Calculated properties

formula	symmetry	functional	remark	energy of mixing from CdZnSn2O6 and CdZnGe2O6 in the R3 structure [meV/atom]
CdZnSnGeO6	R3, #146	MACE-MPA-0 (machine-learned potential)	doubtful: the cell and its end members may not have kept one structure	7.808
Cd2Zn2Sn3GeO12	R3, #146	HSE	doubtful: it includes the strain energy of another functional's geometry	10.59